{"formula": "NaLuF4", "sg": "P4/mmm", "xc": "r2SCAN", "bulk elastic modulus [GPa]": 80}
{"formula": "V₃Sn intermetallic", "sg": "Pm3̄n", "xc": "r2SCAN", "bulk elastic modulus [GPa]": 117}
{"formula": "Tl2Bi2S", "sg": "P-3m1", "xc": "r2SCAN+rVV10", "bulk elastic modulus [GPa]": 22}
{"formula": "VRh3Ir4", "sg": "P4/mmm", "xc": "r2SCAN", "bulk elastic modulus [GPa]": 327}
{"formula": "yttrium thorium sulfide (YTh₂S₄)", "sg": "P4/mmm", "xc": "r2SCAN", "bulk elastic modulus [GPa]": 99}
{"formula": "ZrNi₂Al₅ intermetallic", "sg": "I4/mmm", "xc": "r2SCAN", "bulk elastic modulus [GPa]": 131}
{"formula": "ordered Rb₀.₅Li₀.₅SbO₃", "sg": "P3̄1m", "xc": "r2SCAN+rVV10", "bulk elastic modulus [GPa]": 59}
{"formula": "TmAu₃ intermetallic", "sg": "I4/mmm", "xc": "PBE", "bulk elastic modulus [GPa]": 110}
{"formula": "B33 TiNi", "sg": "Cmcm", "xc": "PBE", "bulk elastic modulus [GPa]": 154, "measured": "TiNi (phase not stated): bulk modulus 140 GPa"}
{"formula": "Hf2Cu5In", "sg": "R-3m", "xc": "r2SCAN", "bulk elastic modulus [GPa]": 144}
{"formula": "lanthanum titanium niobium oxide (LaTiNbO₆)", "sg": "C2", "xc": "r2SCAN", "bulk elastic modulus [GPa]": 128}
{"formula": "ordered Ni₂Sn₀.₅Ge₀.₅", "sg": "Pmn2₁", "xc": "r2SCAN", "bulk elastic modulus [GPa]": 166}
{"formula": "Ni₃Pt₂Sn₄ intermetallic", "sg": "P3m1", "xc": "r2SCAN", "bulk elastic modulus [GPa]": 140}
{"formula": "orthorhombic Ca₂Ge", "xc": "r2SCAN+rVV10", "bulk elastic modulus [GPa]": 39}
{"formula": "lanthanum gallium germanide (LaGa₂Ge₂)", "sg": "P3̄m1", "xc": "r2SCAN", "bulk elastic modulus [GPa]": 68}
{"formula": "VNi₆Be intermetallic", "sg": "P4/mmm", "xc": "r2SCAN", "bulk elastic modulus [GPa]": 226}
{"formula": "L10 VPt", "xc": "r2SCAN", "bulk elastic modulus [GPa]": 223}
{"formula": "thallium yttrium zirconium sulfide (TlYZr₃S₈)", "sg": "R3̄m", "xc": "r2SCAN+rVV10", "bulk elastic modulus [GPa]": 27}
{"formula": "KGdO2", "sg": "R-3m", "xc": "PBE", "bulk elastic modulus [GPa]": 76}
{"formula": "Pt₅Sn intermetallic", "sg": "Cmmm", "xc": "PBE", "bulk elastic modulus [GPa]": 214}
{"formula": "niobium cobalt boride (NbCoB)", "sg": "P6̄2m", "xc": "r2SCAN", "bulk elastic modulus [GPa]": 264}
{"formula": "YPtSn intermetallic", "sg": "P6̄2m", "xc": "r2SCAN", "bulk elastic modulus [GPa]": 119}
{"formula": "iron cobalt ruthenium germanide (FeCoRuGe)", "sg": "F4̄3m", "xc": "r2SCAN", "bulk elastic modulus [GPa]": 224}
{"formula": "TbCoGa intermetallic", "sg": "Pnma", "xc": "PBE", "bulk elastic modulus [GPa]": 98}